crystal	symmetry	system	theory	remark	result	measured
orthorhombic WRh5	Amm2	neutral Rh vacancy (site 2 of 5), supercell size: 36 atoms, chemical potential limit: W-rich	r²SCAN+SOC	doubtful: it includes the strain energy of another functional's geometry	defect formation energy 1.78 eV	-
C40 chromium disilicide	P6_222	Si-site Mg, 1/18 substitution	PET-OMat-S (machine-learned potential)	-	substitution energy 1.10 eV	-
Ba3SrPd2Au	R3m	-	DFT-r2SCAN	-	formation energy per atom -0.55 eV/atom	-
tetragonal Cu9SbAs2S12	I-42m	As-site Ge, 1/4 substitution	r²SCAN+SOC	-	electronic density of states near the Fermi level (within about 0.4 eV) 0.283 states/eV per atom	-
PbS2 (lead(IV) sulfide)	-	(010)-oriented slab, with a thickness of about 10 Å	DFT-HSE06	-	calculated Eg (direct) 1.320 eV	-
MnFe2Ge	-	(110) film, about 8 Å thick, with Co for the outermost Fe	AM05	-	calculated band gap 0.00 eV	-
tetragonal Nb2VPd9	P4/mmm	Nb-site Mo, 1/4 substitution	DFT-PBEsol	-	electronic density of states near the Fermi level (within about 0.4 eV) 0.904 states/eV per atom; spin polarisation near the Fermi level 52.46 %; M_tot per cell 7.343 μ_B; largest local magnetic moment (spin contribution) 2.052 μ_B	-
(100)-oriented tetragonal TiMo2Ga2 surface	P4/mbm	16.7 Å slab	MVS	doubtful	vacuum work function 4.27 eV	-
orthorhombic ordered Cd0.25Hg0.75Se	Pmn2_1	Se-site P (site 1 of 3), 1/16 substitution	DFT-HSE06	doubtful	M_tot per cell 0.250 μ_B; largest local magnetic moment (spin contribution) 0.043 μ_B	-
rhombohedral Na2TiTeO6	R3	neutral Te vacancy, periodic cell with 40 atoms	PBEsol+SOC	-	M_tot per cell 6 μ_B; largest local magnetic moment (spin contribution) 0.789 μ_B; magnitude of the largest atomic orbital magnetic moment 0.006 μ_B	-
monoclinic FeF2 (iron(II) fluoride)	C2/m	(110) surface plane, 6.5 Å slab	DFT-r2SCAN	not the ground state	total magnetic moment per atom 1.33 μB/atom	-
(110)-oriented tetragonal Zr4WZn3 surface	P4/mmm	9.5 Å slab	r²SCAN+SOC	-	vacuum work function 4.22 eV	-
orthorhombic Ba3SrBi2S	Immm	-	DFT-PBEsol	-	electron effective mass 0.08 m_0	-
(100)-oriented orthorhombic Ti3MoIr2 surface	Cmmm	6.5 Å slab	SG4	-	electronic density of states near the Fermi level (within about 0.2 eV) 0.910 states/eV per atom	-
(10-10)-oriented trigonal HfZr2C3 surface	P-3m1	5.7 Å slab	DFT-r2SCAN	-	mean nearest-neighbour (NN) spacing 2.132 angstrom; film thickness (nucleus to nucleus) 4.288 angstrom; shortest interatomic distance d_min 2.106 angstrom	-
(001)-oriented monoclinic KTiPSe5 surface	C2/m	13.1 Å slab	DFT (LDA)	-	VBM depth below vacuum 5.64 eV	-
rhombohedral Pd2NiAu	R-3m	-	DFT-PBEsol	-	total magnetic moment per atom 0.32 μB/atom	-
TiSn4S5Se5	-	sheet	r²SCAN+D3(BJ)-ATM	doubtful	VBM depth below vacuum 6.22 eV	-
(100)-oriented monoclinic Ca2In2Bi3 surface	C2/m	8.1 Å slab	DFT-HSE06	-	electronic density of states near the Fermi level (within about 0.2 eV) 0.608 states/eV per atom	-
NiAs-type barium oxide	-	Ba-site Gd, 1/18 substitution	DFT-r2SCAN	doubtful	M_tot per cell 7.209 μ_B; largest local magnetic moment (spin contribution) 6.766 μ_B	-
tetragonal MgZr2Al	P4/mmm	neutral Ar at an interstitial site, pure-element reservoirs, 36-atom supercell	DFT-PBEsol	-	defect formation energy 5.40 eV	-
BaCuBi	P-6m2	-	DFT-PBEsol	-	Debye characteristic temperature from elastic data 197.0 K	-
rock-salt zinc oxide	Fm-3m	Zn-site Fe, 1/16 substitution	vdW-DF2	doubtful: the moment doesn't fit the electron count, so bands are partly filled on this k-mesh	calculated maximum bandgap in the neighbourhood of the Fermi energy 0.677 eV; calculated highest occupied to lowest unoccupied eigenvalue gap 0.000 eV	undoped ZnO (P63mc): band gap = 3.44 eV (0 K)
wolframite-type indium vanadate	P2/c	vanadium-site Te, 1/4 substitution	TASK	-	M_tot per cell 0.992 μ_B; largest local magnetic moment (spin contribution) 0.463 μ_B	-